Simulation summary

TiZr4LiGe4 (space group P4/m, No. 83) was studied in DFT-PBEsol, where its lowest optical phonon frequency at Γ (imaginary shown as negative) equals 107.7 cm^-1. Within DFT-PBEsol, niobium arsenide (NbAs) (space group I41md, No. 109) is found to have a lowest optical phonon frequency at Γ (imaginary shown as negative) of 150.4 cm^-1.